First-principles data

gas-phase dissociative electron attachment e⁻ + Ir(EtCp)(C2H4) → Ir(C2H4) + EtCp⁻ | B2GP-PLYP-D3(BJ)//ωB97X-D3(BJ) (remark: not checked against measurements) | thermodynamic threshold energy at 0 K 2.47 eV
the gas-phase ion-pair formation e⁻ + SnCl3(NHMe) → SnCl2(NHMe)⁺ + Cl⁻ + e⁻ | B2GP-PLYP-D3(BJ)//ωB97X-D3(BJ) (remark: not checked against measurements) | thermodynamic threshold energy at 0 K 7.81 eV
the gas-phase dissociative ionization e⁻ + IrMeCl → IrCl⁺ + CH3 + 2 e⁻ | B2GP-PLYP-D3(BJ)//ωB97X-D3(BJ) (remark: not checked against measurements; a ground state's spin is unsure) | thermodynamic threshold energy at 0 K 11.77 eV
the gas-phase dissociative electron attachment e⁻ + MoHF4 → MoF4⁻ + H | CCSD(T)//ωB97X-D3(BJ) (remark: not checked against measurements) | thermodynamic threshold energy at 0 K -0.73 eV
the gas-phase dissociative electron attachment e⁻ + InMe(OtBu) → In(OtBu) + CH3⁻ | PBE0-D3(BJ)//ωB97X-D3(BJ) (remark: not checked against measurements) | thermodynamic threshold energy at 0 K 0.76 eV
gas-phase ion-pair formation e⁻ + Rh(hfac)(C2H4) → Rh(C2H4)⁺ + hfac⁻ + e⁻, hfac: hexafluoroacetylacetonato | ωB97M-V//ωB97X-D3(BJ) (remark: not checked against measurements) | thermodynamic threshold energy at 0 K 6.72 eV
gas-phase dissociative ionization e⁻ + WCl5(PMe3) → WCl5 + PMe3⁺ + 2 e⁻ | ωB97M-V//ωB97X-D3(BJ) (remark: not checked against measurements) | thermodynamic threshold energy at 0 K 9.32 eV
the gas-phase dissociative electron attachment e⁻ + GeEt3Cl → GeEt2Cl + C2H5⁻ | PBE0-D3(BJ)//ωB97X-D3(BJ) (remark: not checked against measurements) | thermodynamic threshold energy at 0 K 3.51 eV